{"compound": "trigonal tantalum silicide (Ta2Si)", "space_group": "P-3m1", "system": "under biaxial strain of -2% in the (10-10) plane", "method": "HISS", "theoretical band gap [eV]": 0.0, "measured": "unstrained Ta2Si (I4/mcm): band gap = 0 eV (metallic, no gap)"}
{"compound": "rhombohedral GaB3N3P", "space_group": "R3m", "method": "LAK", "theoretical band gap [eV]": 0.7}
{"compound": "YNiRh", "space_group": "P-6m2", "system": "on the lattice of YNiCu", "method": "HSE06", "theoretical band gap [eV]": 0.0}
{"compound": "monoclinic strontium calcium bismuth oxide (SrCaBi4O8)", "space_group": "Cm", "system": "under biaxial strain of +2.4% in the (100) plane", "method": "rVV10", "theoretical band gap [eV]": 2.2}